A Li dopant on a Sn site in SnPO3F (P2_1/c, monoclinic) (in the growth limit that most favours this defect) was studied in r²SCAN+rVV10 with HSE06 band edges (remark: further charges may be stable), where its defect formation energy at the valence band maximum (q = 0) equals 1.67 eV and its defect formation energy at the valence band maximum (q = -1) equals 2.96 eV.

Within r²SCAN with HSE06 band edges, a native O interstitial in Bi3SbO7 (P-1, triclinic) (in the growth limit that most favours this defect) (remark: further charges may be stable) is found to have a defect formation energy at the valence band maximum (q = 0) of 2.64 eV, a defect formation energy at the valence band maximum (q = -1) of 3.97 eV and a defect formation energy at the valence band maximum (q = -2) of 4.93 eV.

A missing P atom in wurtzite InP (in the growth limit that most favours this defect) was studied in r²SCAN+rVV10 with HSE06 band edges (remark: further charges may be stable), where its defect formation energy at the valence band maximum (q = -3) equals 6.59 eV.

Within r²SCAN with HSE06 band edges, a F dopant on a S site in CaAl4S7 (Pmn2_1, orthorhombic) (4b site (0.12, 0.31, 0.31), under growth conditions most favorable to the defect) is found to have a defect formation energy at the valence band maximum (q = +1) of -1.63 eV, a defect formation energy at the valence band maximum (q = 0) of 1.99 eV and a defect formation energy at the valence band maximum (q = -1) of 4.21 eV.